Calculated properties

Ca5InGa2 (Fmmm, #69) by HSE06 => density of states N(E) averaged over approximately E_F ± 0.4 eV 0.539 states/eV per atom
W4Mo (I4/m, #87), neutral tungsten-site vacancy, 25-atom host supercell by HLE17 => density of states N(E) averaged over approximately E_F ± 0.4 eV 0.596 states/eV per atom
Sc2Rh5CuB2 (P4/mbm, #127), substitutional gallium on the boron site, substituted fraction x = 1/8 by rev-vdW-DF2 => density of states N(E) averaged over approximately E_F ± 0.4 eV 0.508 states/eV per atom
Mg2IrSi2 (P4/mbm, #127), neutral silicon self-interstitial, 40-atom host supercell by r2SCAN => density of states N(E) averaged over approximately E_F ± 0.4 eV 0.168 states/eV per atom
Sr8Pd5Au (I-4, #82), neutral gold self-interstitial, 28-atom host supercell by HISS => density of states N(E) averaged over approximately E_F ± 0.4 eV 0.385 states/eV per atom
Ca2FeWO6 (R3, #146), substitutional tantalum on the tungsten site, substituted fraction x = 1/4 by PBEsol => density of states N(E) averaged over approximately E_F ± 0.4 eV 0.272 states/eV per atom, electron spin polarization in an energy window around E_F -98.89 %, net μ_spin per cell 17 Bohr magnetons, maximum local spin moment 3.593 Bohr magnetons
Ti2Rh (I4/mmm, #139), substitutional manganese on the titanium site, substituted fraction x = 1/18 by HSE06 => density of states N(E) averaged over approximately E_F ± 0.4 eV 0.384 states/eV per atom, electron spin polarization in an energy window around E_F 9.22 %, maximum local spin moment 4.140 Bohr magnetons
Sc4Ru7Ge6 (Im-3m), As substituting for Ge, 1 in 12 by LDA => density of states N(E) averaged over approximately E_F ± 0.4 eV 0.754 states/eV per atom
La2Pd4AuSb3 (C222, #21), substitutional copper on the palladium site (site 2 of 3), substituted fraction x = 1/12 by PBEsol => density of states N(E) averaged over approximately E_F ± 0.4 eV 0.447 states/eV per atom
Mg3ZrCu4 (R-3m, #166), neutral antisite zirconium on the magnesium sublattice (14-fold site), 32-atom host supercell by PBEsol => density of states N(E) averaged over approximately E_F ± 0.4 eV 0.486 states/eV per atom
Pt9Zn2Sn (P4/mmm, #123) by HSE06 => density of states N(E) averaged over approximately E_F ± 0.4 eV 0.536 states/eV per atom
Pt9InSn2 (P4/mmm, #123), neutral platinum-site vacancy (site 3 of 4), 24-atom host supercell by AM05 => density of states N(E) averaged over approximately E_F ± 0.4 eV 0.509 states/eV per atom
Sc4Ni8Pt8ZnAu3 (Fmm2, #42) by r2SCAN => density of states N(E) averaged over approximately E_F ± 0.4 eV 0.712 states/eV per atom, enthalpy of mixing ΔH_mix from the Imm2 end members ScNi2Pt2Au and ScNi2Pt2Zn -8.076 meV/atom
Mn3N2 (I4/mmm), F substituting for N, 1 in 16 by r2SCAN => density of states N(E) averaged over approximately E_F ± 0.4 eV 0.349 states/eV per atom, electron spin polarization in an energy window around E_F -0.29 %, net μ_spin per cell 0.110 Bohr magnetons, maximum local spin moment 3.693 Bohr magnetons
Ba2Au4ZnGe3 (P-4m2, #115), substitutional antimony on the germanium site (4-fold site), 6.67% Sb doping by PBEsol => density of states N(E) averaged over approximately E_F ± 0.4 eV 0.446 states/eV per atom
Nb5MoPt2 (P-4m2, #115) by r2SCAN => density of states N(E) averaged over approximately E_F ± 0.4 eV 1.030 states/eV per atom, enthalpy of mixing ΔH_mix from the Pm-3n end members Mo3Pt and Nb3Pt -4.531 meV/atom
LaRuPd2Al4 (R-3m), neutral Al interstitial, 32-atom cell by PBEsol => density of states N(E) averaged over approximately E_F ± 0.4 eV 0.436 states/eV per atom
TaCuGa2 (P4/mmm, #123), substitutional cadmium on the gallium site, substituted fraction x = 1/16 by r2SCAN+SOC => density of states N(E) averaged over approximately E_F ± 0.4 eV 0.217 states/eV per atom
HfZrNi4 (F-43m), neutral Hf-on-Zr antisite, 24-atom cell by r2SCAN => density of states N(E) averaged over approximately E_F ± 0.4 eV 0.776 states/eV per atom
Zr3V2C5 (C2/m, #12), substitutional nitrogen on the carbon site (next to 3 V and 3 Zr), substituted fraction x = 1/15 by PBEsol => density of states N(E) averaged over approximately E_F ± 0.4 eV 0.385 states/eV per atom
In2SnGeTe4 (P2/m, #10), neutral antisite tin on the germanium sublattice, 32-atom host supercell by BLYP => density of states N(E) averaged over approximately E_F ± 0.4 eV 0.424 states/eV per atom
Au8Sn (I4/mmm, #139) by r2SCAN => density of states N(E) averaged over approximately E_F ± 0.4 eV 0.306 states/eV per atom
Cs2CoF6 (cesium hexafluorocobaltate(IV)) (Fm-3m, #225) by r2SCAN => density of states N(E) averaged over approximately E_F ± 0.4 eV 0.114 states/eV per atom, electron spin polarization in an energy window around E_F -17.95 %, maximum local spin moment 3.451 Bohr magnetons
Mg2Zn2SnHg3Te8 (C2) by PBEsol => density of states N(E) averaged over approximately E_F ± 0.4 eV 0.115 states/eV per atom, enthalpy of mixing ΔH_mix from the I-42m end members MgZnHg2Te4 and MgZnSn2Te4 9.234 meV/atom
HfGe2 (hafnium digermanide) (C2/c, #15), substitutional tantalum on the hafnium site, substituted fraction x = 1/10 by r2SCAN => density of states N(E) averaged over approximately E_F ± 0.4 eV 0.317 states/eV per atom
Cu2GeSe3 (copper germanium selenide) (P31m, #157) by PBEsol+D3(BJ) => density of states N(E) averaged over approximately E_F ± 0.4 eV 0.461 states/eV per atom
Hf4TaSe10 (P-3m1, #164), neutral antisite hafnium on the selenium sublattice (site 3 of 5), 45-atom host supercell by rVV10 => density of states N(E) averaged over approximately E_F ± 0.4 eV 0.410 states/eV per atom
Ti2Ni2Al (P4/mbm, #127), substitutional silver on the nickel site, substituted fraction x = 1/12 by HSE12s => density of states N(E) averaged over approximately E_F ± 0.4 eV 0.473 states/eV per atom
TiRhPtAu (I-4m2, #119), substitutional lithium on the gold site, substituted fraction x = 1/8 by PBEsol => density of states N(E) averaged over approximately E_F ± 0.4 eV 0.612 states/eV per atom
In4GaTe3Se2 (C2/m, #12), neutral antisite gallium on the selenium sublattice, 30-atom host supercell by r2SCAN => density of states N(E) averaged over approximately E_F ± 0.4 eV 0.341 states/eV per atom
NbAu2 (P6/mmm), W substituting for Nb, 1 in 9 by HSE12s => density of states N(E) averaged over approximately E_F ± 0.4 eV 0.293 states/eV per atom
YTaCo4B4 (P4/mmm, #123), neutral tantalum-site vacancy, 40-atom host supercell by rev-vdW-DF2 => density of states N(E) averaged over approximately E_F ± 0.4 eV 0.510 states/eV per atom